According to r2SCAN, a defect pair of Mg replacing Hf and Al replacing Hf (MgHf–AlHf) in o-hafnium oxide in Pca2$_1$ has a metastable (3-/2-) triple acceptor level above the valence band of 0.86 eV.
According to HSE06, a native Ge interstitial ($\mathrm{Ge_{i}}$) in gamma-germanium nitride in Fd$\bar{3}$m (remark: further charges may be stable) has a (2+/4+) transition level above the valence band of 1.53 eV, a (2+/4+) transition level below the conduction band of 1.91 eV, a (0/2+) transition level above the valence band of 2.78 eV and a (0/2+) transition level below the conduction band of 0.66 eV.
At the r2SCAN level, a (211)-oriented cubic Y$_6$Pt$_{13}$Ga$_4$ surface in Im$\bar{3}$m (terminated by a half-occupied layer of Ga over Y) shows a WF of 3.40 eV.
According to r2SCAN with HSE06 band edges, F replacing O (FO) in monoclinic NaNO in P2$_1$/c (Wyckoff 4e, x = 0.03, y = 0.15, z = 0.86, equilibrated with the competing phases the compound would decompose into) has a formation energy (charge +1, Fermi level at VBM) of 0.44 eV, a formation energy (charge 0, Fermi level at VBM) of 1.78 eV and a formation energy (charge -1, Fermi level at VBM) of 4.28 eV.
At the r2SCAN with HSE06 band edges level, O vacancy in pseudowollastonite (CaSiO3) in C2/c (site 8f at 0.15 0.15 0.19) (remark: further charges may be stable) shows a no. of unpaired electrons for defect charge +2 of 0.00, a no. of unpaired electrons for defect charge +1 of 1 and a no. of unpaired electrons for defect charge 0 of 0.00.
At the r2SCAN with HSE06 band edges level, a native N interstitial ($\mathrm{N_{i}}$) in tetragonal BeCN$_2$ in I$\bar{4}$m2 (atomic chemical potentials pinned by the products of host decomposition) shows a formation energy (charge +1, Fermi level at VBM) of 4.14 eV, a formation energy (charge 0, Fermi level at VBM) of 5.21 eV, a formation energy (charge -1, Fermi level at VBM) of 7.09 eV, a formation energy (charge -2, Fermi level at VBM) of 9.41 eV and a formation energy (charge -3, Fermi level at VBM) of 13.77 eV.
According to r2SCAN with HSE06 band edges, Ti on Al's site in YAlF6 in Fm-3m has a no. of unpaired electrons for defect charge +1 of 0.00, a no. of unpaired electrons for defect charge 0 of 1 and a no. of unpaired electrons for defect charge -1 of 2.
At the r2SCAN level, a neutral missing Cr atom (VCr) in triclinic Cr$_4$Al$_{11}$ in P$\bar{1}$ (2i site at (0.28, 0.85, 0.6), Cr-rich conditions) shows an energy of formation of 1.22 eV.
At the HSE06 level, the (100) surface of Se2S in C2 (ending in Se over S, from the bulk band edges) shows a CBM depth below vacuum of 3.52 eV.
At the r2SCAN+U+rVV10 level, a (010)-oriented monoclinic CsTiBr$_3$ surface in C2/m (terminated by a half-occupied layer of Br over CsTiBr) shows an outward displacement of the outermost Br atoms relative to the slab centre of -0.05 angstrom.
According to r2SCAN, the (110) surface of chalcopyrite CuGaS2 in I-42d (ending in CuGaS2 over CuGaS2, from the bulk band edges) has an ionization energy of 5.33 eV.
At the r2SCAN level, a (10$\bar{1}$0)-oriented hexagonal LaZn$_5$ surface in P6/mmm (terminated by a half-occupied layer of Zn over 2 Zn and, on the other side, terminated by a half-occupied layer of Zn over LaZn) shows a mean surface excess energy per unit area of 1.20 J/m^2 and a mean direction-averaged surface stress (tensile positive) of 1.0 N/m.